| Crystal | Symmetry | Case | Method | Result |
|---|---|---|---|---|
| V2WSiGe5 | P1 | -2.4% uniaxial strain along [010] | r²SCAN | d_max from V to its first coordination shell 2.812 Å; ⟨ε_⊥⟩ 0.453 % |
| Ta5VCo10 | Immm | (001) plane strained biaxially by +3% | GGA-PBEsol | d_max from V to its first coordination shell 2.527 Å; out-of-plane strain normal to (001) -3.249 % |
| Bi3SbV4O16 | P2 | (100) plane strained biaxially by +1.6% | r²SCAN | d_max from V to its first coordination shell 1.818 Å; out-of-plane strain normal to (100) -1.169 % |
| Nb3V | Cmcm | -2% uniaxial deformation along [001] | r²SCAN | d_max from V to its first coordination shell 3.337 Å; ⟨ε_⊥⟩ 0.781 % |
| Nb3VAs4Te4 | C2 | P = 8 GPa | r²SCAN | d_max from V to its first coordination shell 3.027 Å; ΔV/V -7.864 % |
| VRh | Cmmm | -2.25% uniaxial strain along [010] | r²SCAN | d_max from V to its first coordination shell 2.806 Å; ⟨ε_⊥⟩ 0.776 % |
| V4CoNi3Si4 | Pmm2 | P = 4 GPa | r²SCAN | d_max from V to its first coordination shell 2.969 Å; ΔV/V -2.046 % |
| HfVO4 | C2/m | +2.4% biaxial strain in the (001) plane | HSE | d_max from V to its first coordination shell 1.661 Å; out-of-plane strain normal to (001) -1.323 % |
| HfZrV6Ge4 | Amm2 | -2.4% biaxial strain in the (001) plane | r²SCAN | d_max from V to its first coordination shell 3.211 Å; out-of-plane strain normal to (001) 1.776 % |
| Ti2VSi3 | Amm2 | (010) plane strained biaxially by +1% | r²SCAN | d_max from V to its first coordination shell 2.847 Å; out-of-plane strain normal to (010) -0.866 % |
| Ta7V | Pmmm | -0.8% biaxial strain in the (100) plane | r²SCAN | d_max from V to its first coordination shell 2.834 Å; out-of-plane strain normal to (100) 0.979 % |
| V2Au | C2/m | +1% biaxial strain in the (100) plane | r²SCAN | d_max from V to its first coordination shell 3.203 Å; out-of-plane strain normal to (100) -1.069 % |
| NbV2Si | Ama2 | - | r²SCAN | d_max from V to its first coordination shell 3.002 Å |
| VW3 | Immm | - | r²SCAN | d_max from V to its first coordination shell 2.710 Å |
| TaNb2VN4 | Pmm2 | (001) plane strained biaxially by +3% | r²SCAN | d_max from V to its first coordination shell 2.209 Å; out-of-plane strain normal to (001) -1.508 % |
| VFe5S8 | Pm | P = 10 GPa | r²SCAN | d_max from V to its first coordination shell 2.310 Å; ΔV/V -10.28 % |
| VCo4Ga3 | Cmcm | P = 5 GPa | GGA-PBEsol | d_max from V to its first coordination shell 2.460 Å; ΔV/V -2.230 % |
| VTe3 | Cmcm | at 2 GPa | r2SCAN+D3(BJ) | d_max from V to its first coordination shell 2.885 Å; ΔV/V -4.119 % |
| Nb2VNi | Ama2 | - | r²SCAN | d_max from V to its first coordination shell 3.045 Å |
| NbV2P | Cmcm | -2% biaxial strain in the (001) plane | r²SCAN | d_max from V to its first coordination shell 2.979 Å; out-of-plane strain normal to (001) 1.659 % |
| VAu4 | C2/m | (001) plane strained biaxially by -0.8% | GGA-PBEsol | d_max from V to its first coordination shell 2.884 Å; out-of-plane strain normal to (001) 1.043 % |
| Ti2NbVO8 | P2/m | (001) plane strained biaxially by +0.5% | r²SCAN | d_max from V to its first coordination shell 2.006 Å; out-of-plane strain normal to (001) -0.489 % |
| V11Co | Immm | - | r²SCAN | d_max from V to its first coordination shell 2.598 Å |
| VCoSi | Pnma | - | r²SCAN | d_max from V to its first coordination shell 3.124 Å |